Calculated properties

Calculations on Y on Hf's site next to a vacancy of O in HfSiO4 in I41/amd (charge 0, spin 1/2, about Cs symmetry, nucleus: O with 1 Si at 1.63 Å and 2 Hf at 2.11 to 2.31 Å, 3.29 Å from the atom with the most spin, mean of 2 alike) with hybrid DFT (HSE06) (remark: this charge is never the stable one; the sign means little, as η is near 1) yield a C_Q(¹⁷O) of -3.00 MHz and a quadrupole asymmetry parameter of 0.96.
Calculations on N on O's site in B-Nb2O5 in C2/c (on the 8f site with 2 Nb neighbours at a mean 1.94 Å) with r²SCAN with HSE06 band edges (remark: this method missed its lab check on levels) yield a zero-phonon line for electron capture in charge state 0 of 2.26 eV, a lattice reorganization energy λ (e⁻ capture, initial q = 0) of 0.91 eV, a mean phonon energy of the q → q − 1 electron-capture transition with q = 0 of 65 meV, a lower bound on the electron–phonon coupling strength (Huang–Rhys S) for electron capture at defect charge 0 of 14.0, a classical barrier for nonradiative electron capture in the 0 charge state of 0.50 eV and an emission bandwidth at 300 K for electron capture by a center of charge 0 of 0.62 eV.
With RPBE on rescaled r²SCAN geometries, we obtain for a free-standing 1.17 nm thick (10-10) film of Pd2Al3 in P-3m1 (10 atomic layers, both faces Al-terminated, 300 K, current along [1-210]) (remark: not checked against measurements) a G_ball/W (ΔE_F = -0.2 eV) of 7.07 G₀/nm, a G_ball/W (ΔE_F = -0.1 eV) of 7.52 G₀/nm, a G_ball/W (ΔE_F = +0.1 eV) of 7.29 G₀/nm and a G_ball/W (ΔE_F = +0.2 eV) of 8.48 G₀/nm.
Calculations on Re on Ti's site in rutile TiO2 in P42/mnm with DD-RSH-CAM (remark: spin-orbit coupling matters here, and is left out; less sure for a partly filled d or f shell; a charge may not be stable) yield a (2+/1+) charge transition level above the VBM of 2.42 eV and a (2+/1+) charge transition level below the CBM of 1.70 eV.
Calculations on a Zn atom (bonded to 3 O at 1.97 to 2.19 Å and 1 Ga at 2.39 Å; 1.9 Å from the defect's centre; 0.2 Å into the amorphous InGa3Zn2O8 from the interface) at an O vacancy (charge 0; 0.2 Å into the amorphous InGa3Zn2O8 from the interface) in a stack of a-Al2O3/a-InGa3Zn2O8 stack with r²SCAN ΔSCF on HSE06 geometries (remark: atoms' shifts narrowly missed their lab check; one small model of the interface) yield a ΔE_B(Zn 2p) referenced to the average line position inside the a-InGa3Zn2O8 layer without the defect of 0.39 eV.
With r²SCAN molecular dynamics, we obtain for the recoil ejection of F from the surface of monoclinic-phase HfO2 (-111), bare, then loaded with HF at 0.8 per square nanometre (momentum imparted along the outward normal to F lying 0.81 Å below the uppermost atom and held to the surface by 2 F-Hf bonds, 1.31 nm² surface cell at 0 K) (remark: not checked against measurements; the fragment may still share charge with the slab where its flight was stopped; from the kinematics of one elastic head-on hit from behind, so not a sputtering threshold) a lowest helium ion kinetic energy that can impart the threshold recoil of 14.6 eV, a lowest neon ion kinetic energy that can impart the threshold recoil of 8.40 eV, a lowest argon ion kinetic energy that can impart the threshold recoil of 9.61 eV, a lowest krypton ion kinetic energy that can impart the threshold recoil of 13.9 eV, a lowest xenon ion kinetic energy that can impart the threshold recoil of 19.0 eV and a lowest primary electron energy able to impart the threshold recoil of 68.1 keV.
Calculations on an In atom (bonded to 5 O at 2.04 to 2.18 Å) in amorphous In-Ga-O with In:Ga = 2:1 (defect-free quenched configuration #3) with HSE06 on r²SCAN geometries (remark: such values missed their lab check, which had only other elements; a learned potential made the glass) yield an indium-115 quadrupolar coupling C_Q of 260 MHz.
Calculations on an O atom (bonded to 1 In and 2 Ga at 1.82 to 2.14 Å) in amorphous In-Ga-O with In:Ga = 1:5 (defect-free quenched configuration #8) with DFT (r2SCAN) (remark: such values missed their lab check; a learned potential made the glass) yield a ¹⁷O quadrupolar coupling constant C_Q of 5.35 MHz and a η (EFG) of 0.71.
With r²SCAN ΔSCF on r²SCAN+rVV10 geometries, we obtain for a surface O atom (bonded to O and 4 La; 2.2 Å below the adsorbate-free surface's top heavy atom) beside reacted ClF3 (split into ClF (on La) and 2 × F (on La)) on La2O3(0001) (hexagonal phase, clean surface) (areal coverage of 0.83 per square nanometer) (remark: its lab check passed, but had no case like this; the substrate's O line converged slowly; other products may be lower; a little less sure, as it converged slowly) a XPS chemical shift of O 1s from the substrate component of 3.03 eV and an O 1s final-state shift vs. the substrate line of 0.38 eV.
With TASK, we obtain for a P vacancy near the HfO2/In-terminated InP(001) interface (4.9 Å into the InP from interface 2, the lower cation-terminated (001) face of InP against HfO2, at a site bonded to 4 In) (remark: one site in one model; a metastable level in HSE06; the same calculation in HSE06 missed its lab check) an ε(+1/0) − E_VBM, InP of 0.83 eV and an ε(0/-1) − E_VBM, InP of 0.52 eV.
With G0W0@ωB97X-D3(BJ)//ωB97X-D3(BJ), we obtain for gaseous tBu-dad (name: 1,4-di-tert-butyl-1,4-diazabutadiene) a negative of the energy of occupied level 7 relative to vacuum, counted from the highest, degenerate levels grouped of 13.0 eV, a negative of the energy of occupied level 8 relative to vacuum, counted from the highest, degenerate levels grouped of 13.2 eV, a negative of the energy of occupied level 9 relative to vacuum, counted from the highest, degenerate levels grouped of 13.4 eV, a negative of the energy of occupied level 10 relative to vacuum, counted from the highest, degenerate levels grouped of 14.0 eV, a negative of the energy of occupied level 11 relative to vacuum, counted from the highest, degenerate levels grouped of 14.7 eV and a negative of the energy of occupied level 12 relative to vacuum, counted from the highest, degenerate levels grouped of 15.3 eV.
With r²SCAN+rVV10, we obtain for the reaction (O)2InMe* + H2O → (O)2In(OH)* + CH4 (co-reactant's ligand exchange; following O-H* + InMe3 → O-InMe2* + CH4 and then O-H* + O-InMe2* → (O)2InMe* + CH4; the grafted In is bonded to three O of the surface) on hydroxylated bixbyite In2O3(111), with 3.4 bridging OH per nm² (1.78 nm² cell) a transition-state interatomic distance of the H–C bond made in the reaction of 1.42 Å, a transition-state interatomic distance of the In–O bond made in the reaction of 2.17 Å, a d(O–H) at the TS (bond cleaved) of 1.25 Å, a d(In–C) at the TS (bond cleaved) of 2.39 Å and a lower bound on the imaginary frequency of the transition state of 1391 cm-1.